Computed values

SrPbSO6 (P312)
functional: WC
remark: without LO-TO splitting
highest Γ-point phonon frequency: 679 1/cm

trigonal Sn7Ge4Si (P3m1), biaxial ε_∥ = +0.8%, (0001) plane
functional: PBEsol
remark: without LO-TO splitting
highest Γ-point phonon frequency: 315 1/cm

rhombohedral CsAlC2S6 (R-3)
functional: r²SCAN
remark: without LO-TO splitting
highest Γ-point phonon frequency: 904 1/cm

cubic CrMn2Ga (Fm-3m), biaxial ε_∥ = +1.2%, (001) plane
functional: PET-OMat-S (machine-learned potential)
remark: without LO-TO splitting
highest Γ-point phonon frequency: 266 1/cm

Ti2Ag (I4/mmm), -0.5% uniaxial strain along [001]
functional: SevenNet-l3i5 (machine-learned potential)
remark: without LO-TO splitting
highest Γ-point phonon frequency: 272 1/cm

YNbSe4 (C2/c), -2% biaxial strain in the (010) plane
functional: PBEsol
remark: without LO-TO splitting
highest Γ-point phonon frequency: 281 1/cm

Hg4S2SeTe (Cm), on the lattice of Pb4S2SeTe
functional: PBEsol
remark: without LO-TO splitting
highest Γ-point phonon frequency: 270 1/cm

monoclinic Cd2Hg2ZnSe5 (Cm)
functional: PET-OMAD-S (machine-learned potential)
remark: without LO-TO splitting
highest Γ-point phonon frequency: 208 1/cm

cubic MgYCo4 (F-43m)
functional: PBEsol
remark: without LO-TO splitting
highest Γ-point phonon frequency: 297 1/cm

triclinic SnPbGe2Si8 (P1), biaxial ε_∥ = -1.2%, (010) plane
functional: r²SCAN
remark: without LO-TO splitting
highest Γ-point phonon frequency: 514 1/cm

hexagonal InAgZn (P-6m2)
functional: PBEsol
remark: without LO-TO splitting
highest Γ-point phonon frequency: 173 1/cm

Ni2In (Fd-3m), on the lattice of Cu2In
functional: HSE06
remark: doubtful: the run may have ended in a false, metastable or unconverged electronic or spin state; without LO-TO splitting
highest Γ-point phonon frequency: 284 1/cm

tetragonal Mo2RuIr5Al4 (I4/mmm), uniaxial strain ∥ [100]: +0.8%
functional: r²SCAN
remark: without LO-TO splitting
highest Γ-point phonon frequency: 400 1/cm

Cd2Zn2SeS3 (C2)
functional: r²SCAN
remark: without LO-TO splitting
highest Γ-point phonon frequency: 308 1/cm

tetragonal Pb3Si5 (I-42m)
functional: PBEsol
remark: without LO-TO splitting
highest Γ-point phonon frequency: 434 1/cm

tetragonal Tl2CdGeS4 (I-42m)
functional: r²SCAN
remark: without LO-TO splitting
highest Γ-point phonon frequency: 377 1/cm

monoclinic CoAgTe4 (P2/m)
functional: SevenNet-l3i5 (machine-learned potential)
remark: without LO-TO splitting
highest Γ-point phonon frequency: 230 1/cm

Sn2SSe3 (C2)
functional: PBEsol
remark: without LO-TO splitting
highest Γ-point phonon frequency: 321 1/cm

monoclinic HfSe3 (hafnium triselenide) (P21/m), applied [100]–[010] shear of +0.75%
functional: rVV10
remark: doubtful: the smearing may have much effect on the result; without LO-TO splitting
highest Γ-point phonon frequency: 259 1/cm
lab value: unstrained HfSe3 (P21/m): highest zone-centre phonon 296 cm⁻¹ (Ag diatomic Se-Se stretch, Raman)

KCdSbCl6 (P312)
functional: HISS+SOC
remark: without LO-TO splitting
highest Γ-point phonon frequency: 257 1/cm

trigonal NaInTe2 (P-3m1)
functional: BEEF-vdW
remark: doubtful: the pseudopotential, basis or grid may have caused an error; without LO-TO splitting
highest Γ-point phonon frequency: 151 1/cm

TiIr (Cmmm), -1.5% biaxial strain in the (001) plane
functional: PBEsol
remark: without LO-TO splitting
highest Γ-point phonon frequency: 320 1/cm

Ca3PCl3 (Pm-3m)
functional: r²SCAN
remark: without LO-TO splitting
highest Γ-point phonon frequency: 279 1/cm

orthorhombic FeCd2 (Cmcm)
functional: r²SCAN
remark: without LO-TO splitting
highest Γ-point phonon frequency: 205 1/cm

rhombohedral Ge4SSeTe2 (R3m), -1.5% (0001) biaxial strain, out-of-plane dimension fixed
functional: r²SCAN
remark: without LO-TO splitting
highest Γ-point phonon frequency: 247 1/cm

monoclinic SnWS4 (P2/m)
functional: r²SCAN+rVV10
remark: without LO-TO splitting
highest Γ-point phonon frequency: 362 1/cm

orthorhombic Sc2AlSiGe (Imm2)
functional: PBEsol
remark: without LO-TO splitting
highest Γ-point phonon frequency: 392 1/cm

monoclinic TiV5 (C2/m)
functional: HSE06
remark: doubtful: it relaxed to a cell whose proportions differ from the given one's by over 8%; without LO-TO splitting
highest Γ-point phonon frequency: 275 1/cm

tetragonal SrAu2ZnSn (I-4m2)
functional: HSE06
remark: without LO-TO splitting
highest Γ-point phonon frequency: 152 1/cm

cubic Rb2NaCaF6 (Fm-3m), at 6 GPa
functional: PBEsol
remark: without LO-TO splitting
highest Γ-point phonon frequency: 486 1/cm

L12 HfIr3
functional: MACE-MPA-0 (machine-learned potential)
remark: without LO-TO splitting
highest Γ-point phonon frequency: 156 1/cm

rhombohedral NaYIn2Br6 (R3), applied [0001]–[11-20] shear of +5.4%
functional: PBEsol
remark: without LO-TO splitting
highest Γ-point phonon frequency: 192 1/cm